{"compound": "(001) orthorhombic In3Te surface", "space_group": "#62", "system": "slab thickness = 9.7 Å", "method": "GGA-PBEsol", "mean distance to the nearest neighbour [Å]": 3.038, "distance between the film's outermost nuclei [Å]": 8.284, "shortest distance between two atoms [Å]": 2.942}
{"compound": "rhombohedral Zr3TaS8", "space_group": "#166", "system": "2D form, 2 layers thick", "method": "r2SCAN+D3(BJ)", "mean distance to the nearest neighbour [Å]": 2.505, "height between the outermost atoms [Å]": 8.935, "mean spacing of the layers [Å]": 5.960}
{"compound": "(110) tetragonal VPd surface", "space_group": "#123", "system": "slab thickness = 5.6 Å", "method": "GGA-PBEsol", "mean distance to the nearest neighbour [Å]": 2.564, "distance between the film's outermost nuclei [Å]": 3.744, "shortest distance between two atoms [Å]": 2.509}
{"compound": "(100) orthorhombic silver indium selenide surface", "system": "slab thickness = 7.3 Å", "method": "HSE06", "mean distance to the nearest neighbour [Å]": 2.541, "distance between the film's outermost nuclei [Å]": 5.389, "shortest distance between two atoms [Å]": 2.525}
{"compound": "(11-20) trigonal SrAu2Ga2Sn surface", "space_group": "#164", "system": "slab thickness = 6.8 Å", "method": "r²SCAN", "mean distance to the nearest neighbour [Å]": 2.718, "distance between the film's outermost nuclei [Å]": 4.821, "shortest distance between two atoms [Å]": 2.499}
{"compound": "BaPdIn", "space_group": "P-62m", "system": "(10-10) surface, 20.1 Å film", "method": "r²SCAN", "mean distance to the nearest neighbour [Å]": 2.951, "distance between the film's outermost nuclei [Å]": 19.79, "shortest distance between two atoms [Å]": 2.759}
{"compound": "(100) tetragonal UPAs surface", "space_group": "#129", "system": "slab thickness = 9.5 Å", "method": "GGA-PBEsol", "mean distance to the nearest neighbour [Å]": 2.657, "distance between the film's outermost nuclei [Å]": 7.662, "shortest distance between two atoms [Å]": 2.594}
{"compound": "IrGeSe", "system": "(001) surface slab, around 14 Å in thickness, indices relative to the ordered structure's axes, outermost Se exchanged for Te", "method": "GGA-PBEsol", "mean distance to the nearest neighbour [Å]": 2.418, "height between the outermost atoms [Å]": 13.40, "distance from a replaced site to the nearest atom of the rest of the film [Å]": 2.587}
{"compound": "(11-20) hexagonal HfAuAl surface", "space_group": "#187", "system": "slab thickness = 11.0 Å", "method": "r²SCAN", "mean distance to the nearest neighbour [Å]": 2.683, "distance between the film's outermost nuclei [Å]": 9.214, "shortest distance between two atoms [Å]": 2.487}
{"compound": "tetragonal MnCoSe2", "space_group": "#115", "system": "2D form, 2 layers thick", "method": "rVV10", "remark": "doubtful", "mean distance to the nearest neighbour [Å]": 2.386, "height between the outermost atoms [Å]": 8.526, "mean spacing of the layers [Å]": 5.591}
{"compound": "D019 Fe3Ga", "space_group": "P63/mmc", "system": "(10-10) surface, 8.8 Å film", "method": "GGA-PBEsol", "mean distance to the nearest neighbour [Å]": 2.431, "distance between the film's outermost nuclei [Å]": 7.396, "shortest distance between two atoms [Å]": 2.339}
{"compound": "(100) monoclinic ScHf2Zn9 surface", "space_group": "#12", "system": "slab thickness = 8.4 Å", "method": "r²SCAN", "mean distance to the nearest neighbour [Å]": 2.575, "distance between the film's outermost nuclei [Å]": 6.864, "shortest distance between two atoms [Å]": 2.399}
{"compound": "InGaAl2O6", "space_group": "C2/c", "system": "(001) surface, 7.8 Å film", "method": "HSE06", "mean distance to the nearest neighbour [Å]": 1.829, "distance between the film's outermost nuclei [Å]": 6.951, "shortest distance between two atoms [Å]": 1.720}
{"compound": "(0001) rhombohedral Ta5W2 surface", "space_group": "#166", "system": "slab thickness = 19.5 Å", "method": "r²SCAN", "mean distance to the nearest neighbour [Å]": 2.718, "distance between the film's outermost nuclei [Å]": 18.21, "shortest distance between two atoms [Å]": 2.603}
{"compound": "ScGeTe", "space_group": "P4/nmm", "system": "(100) surface, 5.7 Å film", "method": "r²SCAN", "mean distance to the nearest neighbour [Å]": 2.795, "distance between the film's outermost nuclei [Å]": 4.380, "shortest distance between two atoms [Å]": 2.576}
{"compound": "(010) monoclinic ordered Cd0.75Hg0.25S0.75Se0.25 surface", "space_group": "#8", "system": "slab thickness = 8.4 Å", "method": "HSE06", "mean distance to the nearest neighbour [Å]": 2.502, "distance between the film's outermost nuclei [Å]": 7.008, "shortest distance between two atoms [Å]": 2.446}